First-principles data

crystal; symmetry; method; volume [Å3/atom]
Al4Ga2SbAs5; R3; MACE-MPA-0 (machine-learned potential); 24.5
SrMgZnGa2; I-4m2; WC; 21.6